Calculated properties

gaseous Mo(NtBu)Cl, name: (tert-butylimido)chloromolybdenum by G0W0@ωB97X-D3(BJ)//ωB97X-D3(BJ) (remark: not checked against measurements) => EB of occupied level 13 (numbered from the HOMO, degenerate levels grouped) 15.9 eV, EB of occupied level 14 (numbered from the HOMO, degenerate levels grouped) 18.1 eV, EB of occupied level 15 (numbered from the HOMO, degenerate levels grouped) 22.7 eV, EB of occupied level 16 (numbered from the HOMO, degenerate levels grouped) 23.2 eV, EB of occupied level 17 (numbered from the HOMO, degenerate levels grouped) 23.8 eV, EB of occupied level 18 (numbered from the HOMO, degenerate levels grouped) 27.1 eV
monoclinic zirconium(IV) oxide (P21/c), point defect Mn_Zr, charge -2, spin 5/2, about C1 symmetry, nucleus: Mn with 7 O at 2.09 to 2.45 Å, part of the defect and with the most spin by r2SCAN on HSE06 geometries (remark: transition-metal guests' couplings missed their lab check; the orbital term is left out, and may be large) => isotropic part of the manganese-55 hyperfine interaction -139 MHz, dipolar part T of the ⁵⁵Mn hyperfine interaction (A∥ = a_iso + 2T) -0.76 MHz
amorphous In-Ga oxide (In:Ga = 2:1), In atom (bonded to 5 O; 3.66 Å from the defect) at interstitial H (charge -1; as a hydroxyl; nearest metals In at 2.5 Å, In at 2.7 Å, In at 2.7 Å, In at 2.7 Å and In at 2.8 Å) by DFT-r2SCAN (remark: such values missed their lab check, which had only other elements; a learned potential made the glass; metals trap two of the electrons, and in HSE06 such forms are almost never as stable as charge +1; includes a lasting rearrangement of the glass; the sign means little, as η is near 1) => ¹¹⁵In quadrupole coupling C_Q (eQV_zz/h) 196 MHz, asymmetry parameter η of the electric field gradient tensor 0.99
amorphous Al2O3 with 7.2 F atoms/nm², surface Al atom (bonded to 3 O and F, and to F of the adsorbate; 3.2 Å below the adsorbate-free surface's top heavy atom) beside reacted F2 (split into 2 × F (on Al)), adsorbed at a surface density of 0.90 × 10¹⁴ per cm² by HSE06 ΔSCF on r2SCAN+rVV10 geometries (remark: its lab check passed, but had no case like this; one small patch, and a learned potential made the glass; the surface is metastable, as it has a lower form; other products may be lower) => Al 2p3/2 CLS relative to the substrate component 0.93 eV
zirconium(IV) silicate (ZrSiO4) (I41/amd), Vac_O–H_i complex, charge -3, atom: Si with 3 O at 1.74 to 1.77 Å and 1 H at 1.76 Å, 1.3 Å from the defect by PBEsol ΔSCF on r2SCAN geometries (remark: such values missed their lab check; the frozen core may make Si's shifts 10 to 20% too large) => Si 2p BE shift vs. pristine crystal -2.69 eV
hydroxylated h-La2O3(0001) slab carrying 10.0 OH groups per nm², band of the bend of OH bonded to three La (mixed with the bend of OH bonded to two La; the 2nd highest in wavenumber of 4 such; one mode per cell) at the reacting site before the step O-H* + HfCl4 → O-HfCl3* + HCl, A_cell = 1.2 nm² by rev-vdW-DF2 (remark: such values missed their lab check in r2SCAN+rVV10; one of several forms of this termination) => ν̃_harm 665 cm⁻¹
Ge(111) with one H on each top Ge atom, etch step (*Ge)GeI3 → *GeI + GeI2(g) (GeI2 leaving; once the site has reacted with 2 HI), A = 1.25 nm² per surface cell by HSE06-D3(BJ)//r2SCAN+rVV10 (remark: r2SCAN+rVV10 missed its lab check on desorption) => ΔE_rxn including desorption of the products 1.09 eV, product desorption energy 0.87 eV
HfZrO4 (Pc), Ga on Hf's site next to a vacancy of O, on the O site with 2 Hf + 1 Zr neighbours at a mean 2.11 Å, net spin 1 μB at charge +2 and 0 μB at charge +1 by DFT-HSE06 => mass-weighted lattice relaxation ΔQ between the +2 and +1 charge states 3.38 amu^½ Å, ΔR_max between charge states +2 and +1 0.27 Å
cubic diamond (carbon), Mg_C–Sn_C complex, charge +1, spin 1/2, about Cs symmetry, nucleus: C with 4 C at 1.52 to 1.55 Å, 4.76 Å from the atom with the most spin, mean of 2 alike by DFT-HSE06 => A(¹³C) principal value (smallest in magnitude) 4.37 MHz, principal ¹³C hyperfine coupling constant of intermediate magnitude 4.50 MHz, ¹³C hyperfine principal value Azz (largest in magnitude) 9.90 MHz, part of the ¹³C hyperfine constant a_iso due to core-electron spin polarization -1.83 MHz
zirconium disilicide (ZrSi2) (Cmcm), suspended (001)-oriented film, 0.73 nm in thickness,, number of atomic layers N = 4 by PBEsol + non-self-consistent spin-orbit coupling on rescaled r2SCAN geometries => DOS at EF 0.382 states/(eV atom)
the reaction Ru(dmbd)(CO)3* + O* → Ru(CH3C(CH2)C(CH2)CH2)(CO)3* + OH* on Ru(10-15), dmbd: 2,3-dimethylbutadiene by harmonic transition-state theory on rev-vdW-DF2 (remark: this method missed its lab check on barriers) => log₁₀(k1/s⁻¹), forward step, per site with θ = 1 for each adsorbed reactant, T = 200 °C -2.9, log₁₀(k1/s⁻¹), forward step, per site with θ = 1 for each adsorbed reactant, T = 300 °C -0.1, log₁₀(k1/s⁻¹), forward step, per site with θ = 1 for each adsorbed reactant, T = 400 °C 1.8, log10 of the backward rate constant in site⁻¹ s⁻¹ at 300 °C and unit coverages 0.8
N on O's site near the interface of amorphous Al2O3 on amorphous InGaZn4O7, 6.4 Å into the amorphous InGaZn4O7 from interface 1, at a site bonded to 1 Ga + 1 In + 2 Zn by DFT-HSE06 (remark: one site in one model; a nearby site is lower; a lower state of another sort isn't counted; includes a wider rearrangement of the stack; not converged with the cell's size; this method missed its lab check) => thermodynamic transition level ε(+5/+2) relative to the valence band maximum of amorphous InGaZn4O7 1.34 eV, energy from the +5/+2 transition level up to the amorphous InGaZn4O7 CBM 1.13 eV, thermodynamic transition level ε(+5/+2) relative to the valence band maximum of amorphous Al2O3 1.01 eV, energy from the +5/+2 transition level up to the amorphous Al2O3 CBM 4.43 eV